| Crystal | Case | Theory | Remark | Result |
|---|---|---|---|---|
| clean Mo(110) | band of the C-H stretch of CH2 bonded to two Mo and O (the higher in wavenumber of 2 such; one mode per cell) at the reacting site after the step OMe* → H2C=O* + H* (earlier: OMe is adsorbed alone), simulation cell of 1.1 nm² | rev-vdW-DF2 | not checked against measurements; the product may have lower forms | IR band intensity per simulation cell (electric field along the surface normal) 0.0 km/mol |
| SiO₂(101) (α-cristobalite, 4.9 single silanols/nm²) | band of the bend of OH bonded to Si (mixed with the Si-O stretch of OH bonded to Si; motion of the slab's own bonds; 2 modes per cell) at the reacting site before the step Ru(chd)(CO)3 → Ru(chd)(CO)2* + CO (chd = 1,3-cyclohexadiene), simulation cell of 1.6 nm² | DFT-PBEsol | not checked against measurements; rough, from few k-points | total in-plane IR intensity per cell (both components added) 220 km/mol |
| O/Ir(111) at θ = 1/4 ML, fcc hollow sites, (2×2) | band of the wag of CH2 bonded to C and Ir (one mode per cell) at the reacting site after the step Ru(EtCp)2 → C14H17Ru* + H* (Ru(EtCp)2 dissociates at a C-H bond of an ethyl's CH3), simulation cell of 1.0 nm² | r²SCAN+rVV10 | not checked against measurements; the product may have lower forms | IR band intensity per simulation cell (electric field along the surface normal) 0.1 km/mol |
| amorphous InGaZnO4 with 6.9 OH per nm² | band of the antisymmetric C-H stretch of CH3 bonded to Si (4 modes per cell) at the reacting site before the step O-H* + O-SiMe2(NMe2)* → (O)2SiMe2* + HNMe2 (earlier: SiMe2(NMe2)2 binds at O-H and loses NMe2 as HNMe2), 1.2 nm² cell | rev-vdW-DF2 | not checked against measurements; one small patch, and a learned potential made the glass | IR band intensity per simulation cell (electric field along the surface normal) 4.7 km/mol |
| hydroxyl-covered (0001) face of alpha-Al₂O₃ with 15.3 bridged OH groups/nm² | band of the O-H stretch of hydrogen-bonded OH bonded to two Al and Zn (the lower in wavenumber of 2 such; one mode per cell) at the reacting site after the step O-SiMe3* + ZnEt2 → O-ZnEt* + SiMe3Et (earlier: SiMe3(NMe2) binds at O-H and loses NMe2 as HNMe2), simulation cell of 1.4 nm² | rev-vdW-DF2 | not checked against measurements; the product may have lower forms | IR band intensity per simulation cell (electric field along the surface normal) 1.4 km/mol |
| bare Ge(100), with buckled dimers (p(2×2)) | band of the Ge-O stretch of O bonded to Ge and Mo (one mode per cell) at the reacting site before the step MoO2Cl* → MoO2* + Cl* (earlier: MoO2Cl2 dissociates at its bond to Cl), 1.3 nm² cell | DFT-PBEsol | not checked against measurements; rough, from few k-points | total in-plane IR intensity per cell (both components added) 310 km/mol |
| clean Ru(0001) | band of the rock of CH3 bonded to C (mixed with the C-C stretch of CH3 bonded to C; the 3rd highest in wavenumber of 5 such; 4 modes per cell) at the reacting site after the step SiH3(NiPr2) → SiH3* + NiPr2*, simulation cell of 1.0 nm² | r²SCAN+rVV10 | not checked against measurements; the product may have lower forms | IR band intensity per simulation cell (electric field along the surface normal) 2.0 km/mol |
| β-Si₃N₄(0001) covered with NH₂ (6.0 nm⁻²) and NH (6.0 nm⁻²) | band of the N-H stretch of weakly hydrogen-bonded NH bonded to two Si (2 modes per cell) at the reacting site before the step N-H* + SiHCl3 → N-SiHCl2* + HCl, simulation cell of 1.5 nm² | rev-vdW-DF2 | not checked against measurements | IR band intensity per simulation cell (electric field along the surface normal) 25 km/mol |
| a-HfO₂ surface at a coverage of 6.7 OH/nm² | band of the bend of OH bonded to two Hf (mixed with the antisymmetric Hf-O stretch of OH bonded to two Hf; the 5th highest in wavenumber of 6 such; 3 modes per cell) at the reacting site before the step O-H* + O-HfCl3* → (O)2HfCl2* + HCl (earlier: HfCl4 binds at O-H and loses Cl as HCl), simulation cell of 1.2 nm² | rev-vdW-DF2 | not checked against measurements; one small patch, and a learned potential made the glass | IR band intensity per simulation cell (electric field along the surface normal) 62 km/mol |
| silicon (100)-(2×1) surface with one NH₂ group and one hydrogen atom per dimer and the groups lined up on one side of the row | band of the Si-N stretch of NH2 bonded to Hf and Si (one mode per cell) at the reacting site after the step N-H* + Hf(NEtMe)4 → N-Hf(NEtMe)3* + HNEtMe, simulation cell of 1.2 nm² | r²SCAN+rVV10 | not checked against measurements; the product may have lower forms | IR band intensity per simulation cell (electric field along the surface normal) 21 km/mol |
| zinc-blende ZnS(110) with 1 ML of H₂S (one per surface Zn), one-third dissociated into SH and H | band of the S-H stretch of hydrogen-bonded SH2 bonded to Zn (the higher in wavenumber of 2 such; one mode per cell) at the reacting site before the step S-H* + MoO2Cl2 → S-MoO2Cl* + HCl, simulation cell of 1.2 nm² | rev-vdW-DF2 | not checked against measurements | IR band intensity per simulation cell (electric field along the surface normal) 36 km/mol |